First-principles data

reaction Rh(cod)(Cp)* → Rh(cod)* + (Cp)* on Rh(100), cod: 1,5-cyclooctadiene
functional: optB88-vdW//rev-vdW-DF2
remark: the same calculation in rev-vdW-DF2 missed its lab check; the path may rise further; only an estimate, as no saddle converged
activation energy (Ea) relative to the adsorbed reactant state: 0.70 eV
Ea,app (from the gas-phase reactant): -1.25 eV

the reaction Cu(dmap)2* → Cu(dmap)* + dmap* on Al-terminated θ-CuAl2(001) precovered with 16.4 H per nm², 1.83 nm² cell, dmap: 1-dimethylamino-2-propoxide
functional: optB88-vdW//rev-vdW-DF2
remark: the same calculation in rev-vdW-DF2 missed its lab check on clean surfaces' barriers; the surface itself rearranges; a bond is so stretched that an adsorbate may be little more than its pieces; the layer rearranges into a higher form than its reference, and a lower one may exist; an adsorbed state may be short-lived; it may split as it lands; may include a further rebuilding of the surface; the top lies below the separated reactants or products
activation energy (Ea) relative to the adsorbed reactant state: -0.01 eV

surface reaction HCOOH_ads → COOH_ads + H_ads on Ir(111) with 7.8 × 10¹⁴ cm⁻² of preadsorbed Cl, 1.03 nm² cell
functional: r2SCAN+rVV10//rev-vdW-DF2
remark: the same calculation in rev-vdW-DF2 missed its lab check on clean surfaces' barriers; the layer rearranges into a higher form than its reference, and a lower one may exist; the search may have missed a lower arrangement of the layer
activation energy (Ea) relative to the adsorbed reactant state: 0.48 eV
reverse reaction barrier with respect to separately adsorbed products: 0.92 eV
Ea,app (from the gas-phase reactant): 0.13 eV

dissociation of adsorbed H2 into 2 adsorbed H atoms on Mo(321) at an I precoverage of 6.3 nm⁻², 1.11 nm² cell
functional: RPBE//rev-vdW-DF2
remark: an adsorbed state may be short-lived; getting through the layer probably has a higher barrier; the saddle is mainly another motion than the bond's breaking
activation energy (Ea) relative to the adsorbed reactant state: 0.24 eV

the reaction cyclo[CH(SiCl2)CHCHCHCH]* → cyclo[CH(SiCl)CHCHCHCH]* + Cl* on Mo/Si-terminated tetragonal MoSi2(110)
functional: r2SCAN+rVV10//rev-vdW-DF2
remark: the same calculation in rev-vdW-DF2 missed its lab check
activation energy (Ea) relative to the adsorbed reactant state: 0.08 eV

reaction Al(CH3CH(CH2)CH3)(EtCp)* → Al(EtCp)* + CH3CH(CH2)CH3* on Al-terminated NiAl(100)
functional: r2SCAN+rVV10//rev-vdW-DF2
remark: the same calculation in rev-vdW-DF2 missed its lab check; an adsorbate's ring lies on the surface, and has nearly left its metal
activation energy (Ea) relative to the adsorbed reactant state: 0.49 eV

reaction AlH(CH3)2* → AlH(CH3)* + CH3* on Al-terminated RuAl(100) precovered with 1.9 dmbd per nm², 1.61 nm² cell, dmbd: 2,3-dimethylbutadiene
functional: RPBE//rev-vdW-DF2
activation energy (Ea) relative to the adsorbed reactant state: 0.89 eV
Ea,app (from the gas-phase reactant): 0.19 eV

reaction H2O* → OH* + H* on Ru(10-15) precovered with 2.2 TMM per nm², 1.35 nm² cell, tmm: trimethylenemethane
functional: rev-vdW-DF2
remark: this method missed its lab check on clean surfaces' barriers; the layer rearranges into a lower form than its reference; the layer has a lower arrangement that the search missed; counts from the reactant's rearranged layer; the search may have missed a lower arrangement of the layer
activation energy (Ea) relative to the adsorbed reactant state: 0.63 eV

WOF4(a) → WOF3(a) + F(a) on Si-terminated t-WSi2(112) predosed to a coverage of 12.1 O atoms/nm², 1.24 nm² cell
functional: rev-vdW-DF2
remark: this method missed its lab check on clean surfaces' barriers; the surface itself rearranges; an adsorbed state may be short-lived; it may split as it lands; the barrier may be too high, as the path starts above the reactants' lowest state; the layer rearranges into a higher form than its reference, and a lower one may exist; may include a further rebuilding of the surface; DFT didn't follow the whole path; an earlier saddle may be higher
activation energy (Ea) relative to the adsorbed reactant state: 1.05 eV

H transfer from adsorbed Si3H8 to the surface, leaving adsorbed SiH3SiHSiH3, on Si-terminated C54-TiSi2(111) already bearing 4.4 CH3CH(CH3)O per square nanometer, 1.36 nm² cell
functional: r2SCAN+rVV10//rev-vdW-DF2
remark: the same calculation in rev-vdW-DF2 missed its lab check on clean surfaces' barriers; the surface itself rearranges; the layer rearranges into a lower form than its reference; an adsorbed state may be short-lived; it may split as it lands; the layer has a lower arrangement that the search missed; counts from the reactant's rearranged layer; the top may be too high, as its layer is in a higher form than the reactant's; the search may have missed a lower arrangement of the layer
activation energy (Ea) relative to the adsorbed reactant state: 1.82 eV

SiFN(CH3)2* dissociation to SiN(CH3)2* + F* on the CoSi2(110) surface exposing both Co and Si
functional: optB88-vdW//rev-vdW-DF2
remark: the same calculation in rev-vdW-DF2 missed its lab check; the surface itself rearranges
activation energy (Ea) relative to the adsorbed reactant state: 0.82 eV